First-principles data

formula; space group; theory; color coordinate L*; CIELAB a*; color parameter b*; CIELAB chroma C*
cubic In₂Rh₂O₇; Fd3̄m; r2SCAN; 54; -1; -5; 5
CrMn2B4; Immm; r2SCAN; 77; 0.00; 4; 4
monoclinic MgAu₆Ge₂; C2/m; r2SCAN; 84; 0.00; 4; 4
LaMo2Ge2C; P4/mmm; r2SCAN; 75; 4; 5; 7
tetragonal ZrNb₂Si₂; P4/mbm; r2SCAN; 77; 0.00; 3; 3
tetragonal Ti₂TaZn₃; P4/mmm; r2SCAN; 76; 0.00; 0.00; 0.00
Y2PtCu3Ga4; P-4m2; r2SCAN; 80; 7; 12; 14
hexagonal Zr₆NiAs₂; P6̄2m; r2SCAN; 78; -2; 4; 5
tetragonal Ti₂NbGe; P4/mmm; r2SCAN; 80; -1; 4; 4
tetragonal La₂MgIr₅B₂; P4/mbm; r2SCAN; 76; 0.00; 5; 5
tetragonal Ti₂V₂Rh; I4/mmm; r2SCAN; 80; 2; 5; 5
tetragonal Ca₂Au₅Sn; I4mm; r2SCAN; 88; -1; 2; 2
Sr2Ca2Ni3C5; C2/m; r2SCAN; 65; -1; 2; 2
Pd4Cu3Au2; C2/m; r2SCAN; 82; 1; 6; 6
Si; Ia-3; r2SCAN; 75; -1; -7; 7
orthorhombic Y₅Rh₂Ir; Pbam; r2SCAN; 75; 0.00; -3; 3
tetragonal BaRuIrGe₂; I4̄m2; r2SCAN; 71; -2; 2; 3
tetragonal SrRh₂B₂; I4/mmm; r2SCAN; 69; 0.00; 5; 5
Sc4Ni2CuAg; R-3m; r2SCAN; 69; -5; 3; 6
NiAs-type AlAs; -; r2SCAN; 79; -2; 7; 8
monoclinic ordered Ca₂In₀.₅Al₀.₅; C2/c; r2SCAN; 84; -1; 10; 10
tetragonal LiSrPd; P4/nmm; r2SCAN; 73; 4; -1; 4
cubic Ni₂Au; Fd3̄m; r2SCAN; 82; 1; 7; 7
hexagonal Mg₆PtBi₂; P6̄2m; r2SCAN; 80; -2; 1; 2
monoclinic MoRhPt₃; Cm; r2SCAN; 87; 0.00; 0.00; 1
tetragonal SrAg₂BiSb; P4/nmm; r2SCAN+rVV10; 69; 1; -8; 8
hexagonal BaAlSi; P6₃/mmc; r2SCAN; 67; -1; 0.00; 1
SrCuGa2Si; Imm2; r2SCAN; 77; -4; -5; 6
tetragonal KIr₂As₂; I4/mmm; r2SCAN; 69; -2; -2; 2
tetragonal Sr₂Rh₃AgSn₄; P4̄m2; r2SCAN; 80; 1; 14; 14
orthorhombic ScHf₂Cu₄Si₄; Immm; r2SCAN; 76; 1; 0.00; 1
orthorhombic Mg₅RhIr₂; Pbam; r2SCAN; 82; -1; 7; 7